Simulation summary

At the rev-vdW-DF2 level, CH2CH/NiSi(010) (Ni/Si-terminated, axis convention b < a < c) shows a shortest C–Si bond length between adsorbate and surface of 1.88 Å, a shortest C–Ni bond length between adsorbate and surface of 2.27 Å, a d_max(C-H) within the adsorbate of 1.11 Å and an intra-adsorbate C–C bond length of 1.51 Å.